First-principles data

r2SCAN predicts that monoclinic Ru2Y2CP2 (space group C2/m) has a mean Bader atomic volume of yttrium of 14.8 Å³, a mean Bader atomic volume of ruthenium of 16.7 Å³, a mean Bader atomic volume of carbon of 12.5 Å³ and a mean Bader atomic volume of phosphorus of 19.9 Å³.

r²SCAN+rVV10 predicts that orthorhombic TlRbSe3 (space group Cmc21) has a mean Bader atomic volume of rubidium of 27.6 Å³, a mean Bader atomic volume of thallium of 32.5 Å³ and a mean Bader atomic volume of selenium of 31.5 Å³.

r2SCAN predicts that tetragonal Mg2BaSi2 (space group P4/nmm) has a mean Bader atomic volume of barium of 27.6 Å³, a mean Bader atomic volume of magnesium of 7.4 Å³ and a mean Bader atomic volume of silicon of 39.0 Å³.

r2SCAN gives orthorhombic Zn6Ag6La (space group Immm) a mean Bader atomic volume of lanthanum of 21.8 Å³, a mean Bader atomic volume of silver of 19.0 Å³ and a mean Bader atomic volume of zinc of 14.5 Å³.

r2SCAN predicts that orthorhombic ordered Sn0.5Ge0.5O2 (space group Cmmm) has a mean Bader atomic volume of tin of 9.4 Å³, a mean Bader atomic volume of germanium of 6.4 Å³ and a mean Bader atomic volume of oxygen of 12.0 Å³.

r2SCAN predicts that monoclinic ZnAu6Cu5 (space group P2/m) has a mean Bader atomic volume of copper of 11.1 Å³, a mean Bader atomic volume of gold of 18.4 Å³ and a mean Bader atomic volume of zinc of 10.9 Å³.

r2SCAN gives tetragonal Sn3Rh4MgY2 (space group P-4m2) a mean Bader atomic volume of yttrium of 16.8 Å³, a mean Bader atomic volume of magnesium of 6.0 Å³, a mean Bader atomic volume of rhodium of 24.5 Å³ and a mean Bader atomic volume of tin of 22.0 Å³.

r2SCAN predicts that Sr2EuPtO6 (space group P21/c) has a mean Bader atomic volume of strontium of 16.6 Å³, a mean Bader atomic volume of europium of 14.3 Å³, a mean Bader atomic volume of platinum of 11.7 Å³ and a mean Bader atomic volume of oxygen of 13.6 Å³.

r2SCAN predicts that tetragonal Fe4ZrB2 (space group P42/mnm) has a mean Bader atomic volume of zirconium of 12.6 Å³, a mean Bader atomic volume of iron of 11.0 Å³ and a mean Bader atomic volume of boron of 10.3 Å³.

r2SCAN predicts that orthorhombic Au2Pt2Sc5 (space group Cmce) has a mean Bader atomic volume of scandium of 11.4 Å³, a mean Bader atomic volume of platinum of 29.4 Å³ and a mean Bader atomic volume of gold of 32.6 Å³.

r²SCAN+rVV10 predicts that monoclinic Ba4Te3F2 (space group C2/m) has a mean Bader atomic volume of barium of 28.0 Å³, a mean Bader atomic volume of tellurium of 52.2 Å³ and a mean Bader atomic volume of fluorine of 16.8 Å³.

r2SCAN gives tetragonal CuFeSb (space group P4/nmm) a mean Bader atomic volume of iron of 12.0 Å³, a mean Bader atomic volume of copper of 13.2 Å³ and a mean Bader atomic volume of antimony of 22.6 Å³.

r²SCAN+rVV10 predicts that CsLiBi2Se4 (space group Cmcm) has a mean Bader atomic volume of cesium of 36.2 Å³, a mean Bader atomic volume of lithium of 3.6 Å³, a mean Bader atomic volume of bismuth of 24.5 Å³ and a mean Bader atomic volume of selenium of 36.2 Å³.

r²SCAN+U+rVV10 gives triclinic FeCuBr3Cl (space group P1) a mean Bader atomic volume of copper of 14.7 Å³, a mean Bader atomic volume of iron of 12.3 Å³, a mean Bader atomic volume of bromine of 34.5 Å³ and a mean Bader atomic volume of chlorine of 30.0 Å³.

r²SCAN+rVV10 gives tetragonal CaCs2Cl4 (space group I4/mmm) a mean Bader atomic volume of cesium of 39.4 Å³, a mean Bader atomic volume of calcium of 12.5 Å³ and a mean Bader atomic volume of chlorine of 35.4 Å³.

r2SCAN predicts that orthorhombic Al4Sr7Ge9 (space group Fmm2) has a mean Bader atomic volume of strontium of 20.9 Å³, a mean Bader atomic volume of aluminum of 14.3 Å³ and a mean Bader atomic volume of germanium of 35.4 Å³.